Simulation summary

[HSEsol] V4O9N (P1), middle pair: theoretical HOMO-LUMO gap = 1.518 eV
[hybrid DFT (HSE06)] MgHN (Ama2), C substituting for N, 1 in 16: theoretical HOMO-LUMO gap = 1.994 eV, total spin moment per cell = 1 μ_B, largest on-site spin moment = 0.362 μ_B
[hybrid DFT (HSE06)] Zn₅MgS₅Se (P3m1), P dopant on a Se site (P_Se), substituted fraction x = 1/4: theoretical HOMO-LUMO gap = 0.000 eV
[DFT (PBEsol)] chalcopyrite zinc tin antimonide, C dopant on a Sb site (C_Sb), substituted fraction x = 1/16: theoretical HOMO-LUMO gap = 0.000 eV
[HISS] MgSc2MoO6 (R3), neutral O interstitial, 40-atom cell: theoretical HOMO-LUMO gap = 2.385 eV, total spin moment per cell = 6 μ_B, largest on-site spin moment = 1.252 μ_B
[WC] AlGa₃In₃P₇ (R3m), Cd dopant on an In site (Cd_In) (site 3 of 3), substituted fraction x = 1/9: theoretical HOMO-LUMO gap = 0.000 eV
[DFT (LDA)] Mo₄S₅Se₃ (P3m1): theoretical HOMO-LUMO gap = 0.076 eV
[HISS] MnMg₃O₄ (Cmmm), neutral Mn vacancy (V_Mn), supercell size: 32 atoms: theoretical HOMO-LUMO gap = 2.231 eV, total spin moment per cell = 5 μ_B, largest on-site spin moment = 4.429 μ_B
[r²SCAN+rVV10+SOC] Ga2AlAsSb2 (Pm), Sn substituting for Ga (site 3 of 4), 1 in 8: theoretical HOMO-LUMO gap = 0.000 eV
[HISS+SOC] GaInSTe (P6̄m2), neutral Te-on-S antisite (Te_S), supercell size: 32 atoms: theoretical HOMO-LUMO gap = 0.145 eV
[DFT (PBEsol)] Al₂Ga₃As₃Sb₂ (Imm2), neutral Al vacancy (V_Al) (next to 2 As and 2 Sb), supercell size: 30 atoms: theoretical HOMO-LUMO gap = 0.000 eV
[DFT (r2SCAN)] SnSi2Ge3 (P63mc), neutral Si vacancy (site 2 of 2), 36-atom cell: theoretical HOMO-LUMO gap = 0.000 eV
[TM] hexagonal tungsten disilicide (P6₂22): theoretical HOMO-LUMO gap = 0.053 eV
[CAM-B3LYP] Ga2Al3PAs4 (R3m), neutral As vacancy (site 4 of 4), 70-atom cell: theoretical HOMO-LUMO gap = 2.983 eV, total spin moment per cell = 1 μ_B, largest on-site spin moment = 0.230 μ_B
[HSE12] black zinc diphosphide, Pd dopant on a P site (Pd_P) (site 4 of 4), x_Pd = 6.25% (remark: doubtful: a missing or small moment may come from starting with too little spin, or none): theoretical HOMO-LUMO gap = 0.000 eV, total spin moment per cell = 0.000 μ_B, largest on-site spin moment = 0.000 μ_B
[r²SCAN+D3(BJ)] Sn2Ge2S3Se5 (P3m1), In substituting for Sn (next to 6 Se), 1 in 6: theoretical HOMO-LUMO gap = 0.000 eV